We ran r2SCAN on HSE06 geometries on the complex formed by a zirconium substitutional on aluminum and a titanium substitutional on aluminum in aluminium nitride (charge -1, spin 1/2, about Cs symmetry, nucleus: Al with 4 N at 1.80 to 1.91 Å, 3.19 Å from the atom with the most spin, mean of 2 alike) (remark: the ground state is unsure) and found that its ²⁷Al quadrupolar coupling constant is -4.64 MHz and its spin density integrated over the atom's Voronoi cell is 0.006 electrons.